Computed values

4H-SiC, complex of a silicon-site vacancy and oxygen on the carbon site, 4H polytype, charge +1, spin 3/2, on the hexagonal site of C and the quasi-cubic site of Si, about Cs symmetry, nucleus: Si with 4 C at 1.83 to 1.89 Å, 1.83 Å from the atom with the most spin, mean of 2 alike by PBEsol on HSE06 geometries (remark: a state with opposed spins is lower; not HSE06's ground state) => net unpaired spin inside the atomic Voronoi polyhedron 0.014 electrons
diamond cubic Si in Fd-3m, C on Si's site next to a vacancy of Si, charge +1, spin 1/2, about C3v symmetry, nucleus: Si with 4 Si at 2.35 to 2.36 Å, 4.06 Å from the atom with the most spin, mean of 3 alike by hybrid DFT (HSE06) (remark: sensitive to the k-mesh) => net unpaired spin inside the atomic Voronoi polyhedron 0.000 electrons, d-orbital spin population in the atom's PAW sphere 0.001 electrons
monoclinic HfO2, sulfur on the oxygen site, charge -1, spin 1/2, on the O site with 3 Hf at a mean 2.08 Å, about C1 symmetry, nucleus: Hf with 6 O at 2.14 to 2.26 Å and 1 S at 2.39 Å, with the most spin by r2SCAN on HSE06 geometries => net unpaired spin inside the atomic Voronoi polyhedron 0.293 electrons
β-Si3N4 in P63/m, Pt on Si's site, charge -3, spin 1/2, about C1 symmetry, nucleus: Si with 4 N at 1.70 to 1.76 Å, 2.84 Å from the atom with the most spin by PBEsol on HSE06 geometries => net unpaired spin inside the atomic Voronoi polyhedron 0.019 electrons